Calculated properties

Task: estimate the RPBE on rescaled r²SCAN geometries result for a suspended (100)-oriented film, 0.66 nm in thickness, of CoSi (#198) (12 at. layers, each face Co/Si-term. and cut 0.87 Å above next Co/Si layer, ordered H(ads) on top face, 5.2 at./nm², T = 300 K, I ∥ lower-conductance in-plane <100>) (remark: not checked against measurements).
Answer: ballistic conductance per unit width at E − E_F = -0.2 eV 2.04 G₀/nm, ballistic conductance per unit width at E − E_F = -0.1 eV 2.15 G₀/nm, ballistic conductance per unit width at E − E_F = +0.1 eV 3.31 G₀/nm and ballistic conductance per unit width at E − E_F = +0.2 eV 3.28 G₀/nm

Q: What does harmonic transition-state theory on RPBE//rev-vdW-DF2 give for the loss of one H atom from adsorbed CH₃CHCH₂ to the Rh(211) surface, leaving CH₂CHCH₂* and H*?
A: The log10 k_fwd (s⁻¹) at 200 °C is 11.2, the log10 k_fwd (s⁻¹) at 300 °C is 11.5, the log10 k_fwd (s⁻¹) at 400 °C is 11.7, the log10 of the backward rate constant in site⁻¹ s⁻¹ at 300 °C and unit coverages is 7.4 and the log10 of the reactive sticking probability at 300 °C is -0.1.

Q: What does transition-state theory on r²SCAN+rVV10 give for the reaction O-H* + HfCp2Cl2 → O-Hf(C5H5)Cl2* + CpH (HfCp2Cl2 = dichlorobis(cyclopentadienyl)hafnium) on non-crystalline Ta₂O₅ with 4.7 surface OH groups per square nanometer (10 Pa gas pressure, 1.27 nm² cell) (remark: this method missed its lab check on sticking probabilities; one patch of a glass that a learned potential made; the slab has a lower form; with estimated vibrations)?
A: The log10 of the forward prefactor in s⁻¹ at 250 °C, with the adsorbed state as the initial state is 11.8 and the log k (base 10, k in s⁻¹) for the surface reaction from the adsorbed state at 250 °C is 1.9.

Task: estimate the r2SCAN result for an O atom (bonded to 2 In, 1 Ga and 1 Zn at 1.90 to 2.26 Å) in InGaZnO₄ in a low-density amorphous state at 5.53 g/cm³ (no defects, quench #7) (remark: such values missed their lab check; a learned potential made the glass).
Answer: oxygen-17 quadrupolar coupling C_Q 3.54 MHz and asymmetry parameter of the nuclear quadrupole interaction 0.37

Q: What does optB88-vdW//r²SCAN+rVV10 give for the reaction O-H* + Hf(MeCp)2Me(OMe) → O-Hf(MeCp)2(OMe)* + CH4 (Hf(MeCp)2Me(OMe) = methoxo(methyl)bis(methylcyclopentadienyl)hafnium) at a full inhibitor layer of (dimethylamino)trimethylsilane (bound by SiMe3(NMe2) + H* → SiC3H9* + C2H7N; 2.8 per nm²) on non-crystalline SiO₂ with 4.1 surface OH groups per square nanometer (simulation cell cross-section 1.45 nm²) (remark: not checked against measurements; a structure isn't fully relaxed; from a constrained structure, not a true saddle; one patch of a glass that a learned potential made; the slab has a lower form)?
A: The E_TS − E(separated reactants) is 2.53 eV, the E_a from the adsorbed state is 3.50 eV and the ΔE_TS = E_TS(with inhibitor) − E_TS(without inhibitor), best site on each surface is 3.59 eV.

Task: estimate the LAK on r²SCAN geometries result for an O atom (bonded to 2 In, 1 Ga and 1 Zn; 3.55 Å from the defect) at an O vacancy (charge +2; the missing O was bonded to 2 In, 1 Ga and 1 Zn; nearest metals Zn at 2.1 Å, In at 2.4 Å, Ga at 2.5 Å, In at 2.7 Å and Zn at 3.3 Å) in amorphous In-Ga-Zn-O (In:Ga:Zn = 3:1:1) (remark: such values missed their lab check; a learned potential made the glass; includes a lasting rearrangement of the glass).
Answer: oxygen-17 quadrupolar coupling C_Q -1.74 MHz

Q: What does r²SCAN+rVV10 give for the etch step (*Ge)3GeH + HBr(g) → (*Ge)3GeBr + H2(g) (HBr replacing H) on Ge(111):H (1 H per top Ge) (supercell cross-section 1.25 nm²) (remark: not checked against measurements)?
A: The pre-reaction adsorption energy (negative = favorable) is -0.14 eV, the energy of the separated products relative to the separated reactants is -0.93 eV, the E(adsorbed products) − E(separated reactants) is -0.96 eV and the desorption energy of the gas-phase product is 0.02 eV.

Task: estimate the optB88-vdW//rev-vdW-DF2 result for AlH₂I(ads) on Cu(111) (remark: the same calculation in rev-vdW-DF2 missed its lab check).
Answer: ΔE_ads (negative for stable adsorption) -1.88 eV and formation energy relative to Al(s), HI(g) and H₂(g) -2.13 eV

Q: What does r²SCAN+rVV10 give for SiH₃Cl/β-Si₃N₄(0001) with 6.0 NH₂ and 6.0 NH per nm² (molecularly adsorbed at 0.67 per nm²)?
A: The closest nonbonded contact between adsorbate Si and surface N is 2.79 Å, the largest Δr(Si–Cl) upon adsorption is 0.048 Å and the largest Δr(Si–H) upon adsorption is -0.019 Å.

Q: What does r²SCAN+rVV10 with spin–orbit coupling give for substitutional Mo on the Zr site in freestanding 1T-ZrSe₂ monolayer (remark: such values missed their lab check)?
A: The (+1/+2) thermodynamic transition level above the valence band edge is -0.58 eV, the (+1/+2) thermodynamic transition level below the conduction band edge is 1.27 eV, the charge-state transition energy E(+2/+1) on the absolute vacuum scale is -6.41 eV, the (-1/0) thermodynamic transition level above the valence band edge is 0.05 eV, the (-1/0) thermodynamic transition level below the conduction band edge is 0.64 eV and the charge-state transition energy E(0/-1) on the absolute vacuum scale is -5.78 eV.

Task: estimate the a collision-limit estimate on CCSD(T)//PBE0-D3(BJ) result for the gas-phase reaction SnF4 → SnF3 + F (remark: not checked against measurements).
Answer: upper-bound log10 k(p→∞) at 200 °C, with k in s⁻¹ -31.8, upper-bound log10 k(p→∞) at 300 °C, with k in s⁻¹ -23.2 and upper-bound log10 k(p→∞) at 400 °C, with k in s⁻¹ -17.1

Task: estimate the harmonic transition-state theory on RPBE//rev-vdW-DF2 result for SiH₂CH₃* → CH₃* + SiH₂* on the Si-terminated TiSi(210) surface (b < c < a).
Answer: log10 k_fwd (s⁻¹) at 200 °C -1.9, log10 k_fwd (s⁻¹) at 300 °C 0.7, log10 k_fwd (s⁻¹) at 400 °C 2.5 and log10 of the backward rate constant in site⁻¹ s⁻¹ at 300 °C and unit coverages 8.5

Q: What does r²SCAN+rVV10 give for antipolar orthorhombic (Pbca) HfO2 with V on 12.5% of the cation sites and N on 6.25% of the anion sites (stress-free, one quasi-random Hf28V4O60N4 cell)?
A: The average Bader charge of V is 2.17 e, the average Bader charge of Hf is 2.72 e, the average Bader charge of O is -1.34 e and the average Bader charge of N is -1.16 e.

Task: estimate the rev-vdW-DF2 result for ligand dissociation Ni(CH₃CH(CH₃)NCHCHNC(CH₃)CH₃)* → Ni* + CH₃CH(CH₃)NCHCHNC(CH₃)CH₃* on the mixed Al/Ni-terminated (110) face of NiAl (remark: this method puts whole depositions too far uphill).
Answer: ΔE_r (each adsorbed species calculated separately) 0.26 eV

Q: What does BEEF-vdW on rescaled rev-vdW-DF2 geometries give for N in place of one Si atom 0.3 Å below the Si-terminated C49-TiSi2(021) surface (axes a < c < b, N relaxes off the site) (remark: the same calculation in rev-vdW-DF2 missed its lab check on pure metals; the real surface would probably be partly covered by its own adatoms)?
A: The ΔE for host + NH₃(g) → host with N in place of one Si + 3/2 H₂(g) + Si(s) is 0.50 eV and the segregation energy relative to the equivalent site 5.1 Å below the surface (negative if this site is favored) is -2.54 eV.

Q: What does B2GP-PLYP-D3(BJ)//ωB97X-D3(BJ) give for the gas-phase dissociation ReO(NMe2) → ReO + NMe2 (remark: not checked against measurements; a ground state's spin is unsure; lacks the spin-orbit correction)?
A: The bond dissociation energy (BDE) at 0 K is 4.11 eV.

Task: estimate the DD-PBE0 on HSE06 geometries result for Ta on Hf's site in monoclinic HfO2 (P21/c) (charge 0, spin 1/2, about C1 symmetry, nucleus: O with 1 Ta at 2.14 Å and 3 Hf at 2.17 to 2.27 Å, 2.14 Å from the atom with the most spin).
Answer: ¹⁷O hyperfine coupling (A_xx + A_yy + A_zz)/3 1.51 MHz, anisotropic part b of the ¹⁷O hyperfine interaction (A∥ = a_iso + 2b) -3.92 MHz, oxygen-17 quadrupole coupling constant (QCC) -1.14 MHz and N↑ − N↓ in the atom's Voronoi cell 0.039 electrons

Q: What does ωB97M-V//PBE0-D3(BJ) give for the gas-phase reaction GaMe(OH)2 → Ga(OH)2 + Me (remark: not checked against measurements)?
A: The bond dissociation enthalpy at 298 K is 318.2 kJ mol⁻¹, the G(products) − G(reactants) at 298 K and 1 bar is 275 kJ mol⁻¹, the G(products) − G(reactants) at 500 K and 1 bar is 244 kJ mol⁻¹ and the G(products) − G(reactants) at 700 K and 1 bar is 213 kJ mol⁻¹.

Task: estimate the PBEsol result for the Σ5 (310)[001] symmetric tilt grain boundary in CsCl-type RuAl (remark: not checked against measurements).
Answer: work of separation (W_sep) 3.85 J/m2

Q: What does PBEsol give for C₇Lu₄ (#14) (r²SCAN geometry, a < c < b setting) (remark: its Fermi surface is small, so slight doping could change this greatly; it has a gap, or nearly one, in some functional, so may be no metal)?
A: The ⟨v_F⟩ is 4.98 ×10⁵ m/s.

Task: estimate the r²SCAN-D4//ωB97X-D3(BJ) result for the gas-phase ion-pair formation e⁻ + Hf(EtCp)(NMe2)2 → Hf(EtCp)(NMe2)⁺ (rearranged) + NMe2⁻ + e⁻ (remark: not checked against measurements).
Answer: minimum energy thermochemically required for the reaction at 0 K 8.47 eV

Q: What does r²SCAN-D4//ωB97X-D3(BJ) give for gaseous Ga(iPr) (name: isopropylgallium) (remark: not checked against measurements)?
A: The first adiabatic ionization energy is 6.89 eV.

Q: What does r²SCAN-D4//PBE0-D3(BJ) give for the gas-phase reaction NbCl4(hmds) → NbCl4 + hmds (hmds: bis(trimethylsilyl)amido) (remark: not checked against measurements)?
A: The bond dissociation enthalpy at 298 K is 296.2 kJ mol⁻¹.

Task: estimate the LDA result for Hf₀.₅Zr₀.₅O₂ in the tetragonal P42/nmc structure with La replacing 6.25% of the cations, charge-balanced by vacancies on 1.56% of the O sites (in-plane cell vectors of the polar phase's (111) plane scaled by -3% biaxial strain, own orientation of lowest energy, one special quasi-random Hf₁₅Zr₁₅La₂O₆₃ cell) (remark: not checked against measurements; the tetragonal cell is distorted, and is tetragonal only on average).
Answer: calculated bandgap (counting any defect levels) 3.82 eV